Calculated properties

Task: estimate the r2SCAN+rVV10 result for the reaction O-[C8H11O2Si]* + Ru(EtCp)2 → O-Ru(EtCp)* + [C8H11O2Si]EtCp (Ru(EtCp)2 = bis(ethylcyclopentadienyl)ruthenium) at a full inhibitor layer of trimethoxy(phenyl)silane (bound by SiPh(OMe)3 + H* → SiC8H11O2* + CH4O; 2.1 per nm²), less one molecule per cell, on a-SiO$_{2}$ with a surface OH coverage of 4.1 per nm² (1.45 nm² supercell) (remark: not checked against measurements; a higher saddle may lie on the way; from a constrained structure, not a true saddle; one patch of a glass that a learned potential made; the reference layer relaxed to a lower form; the slab has a lower form).
Answer: saddle-point energy relative to the isolated reactants 3.74 eV and E$_{TS}$ − E$_{IS}$, with the adsorbed state as initial state (IS) 4.69 eV

Q: What does optB88-vdW//r2SCAN+rVV10 give for the reaction Ru(dmbd)(CO)3 → Ru(dmbd)(CO)2* + CO* (Ru(dmbd)(CO)3 = tricarbonyl(2,3-dimethylbutadiene)ruthenium) at a full inhibitor layer of 3-hexyne (bound by hexyne → C6H9* + ½ H2; 3.2 per nm²) on bare Ru(0001) slab (1.57 nm² supercell) (remark: not checked against measurements)?
A: The saddle-point energy relative to the isolated reactants is 1.25 eV, the E$_{TS}$ − E$_{IS}$, with the adsorbed state as initial state (IS) is 1.82 eV and the ΔE$_{r}$ for forming the adsorbed products from the non-interacting reactants is -0.55 eV.